Calculated properties

| Formula | Symmetry | Case | Method | Remark | Result |
|---|---|---|---|---|---|
| Sr2ZnSbAs | No. 36 | - | DFT (r2SCAN) | - | formation energy -1.09 eV/atom |
| Ti3C2 | No. 164 | - | DFT (PBEsol) | - | formation energy -0.81 eV/atom |
| GaGe5 | P-3m1 | - | HSE12 | - | computed band gap 0.00 eV |
| barium diazenide | No. 15 | - | HISS+SOC | - | density of states within about 0.2 eV of the Fermi level 0.357 states/eV per atom |
| In2AlGaS4 | No. 5 | - | sX-LDA | - | computed smallest direct gap 1.759 eV |
| Hg4Se3Te | No. 160 | - | DFT (LDA) | - | volume 29.5 Å³/atom |
| Cd2Zn3SSe4 | No. 160 | -1.5% biaxial strain parallel to (11-20) | PET-OMat-S+D3(BJ) (machine-learned potential) | - | energy relative to the unstrained cell 3.416 meV/atom; mean in-plane stress, positive in tension -1.494 GPa |
| Na3Hg2In3Te8 | No. 81 | - | DFT (PBEsol) | - | volume 36.9 Å³/atom |
| Nb3Ni2 | No. 139 | - | r2SCAN+rVV10 | - | formation energy -0.10 eV/atom |
| Mo3Mn3Ir3Si2Ge | No. 44 | - | MACE-MPA-0 (machine-learned potential) | - | transverse speed of sound in a polycrystal 2.872 km/s; elastic Debye temperature 400.6 K |
| Hf2SeS | No. 74 | - | AM05 | - | density of states within about 0.2 eV of the Fermi level 0.380 states/eV per atom |
| RbScS2O8 | No. 164 | - | DFT (r2SCAN) | doubtful | hole mass (harmonic mean over directions) 3.326 m_e |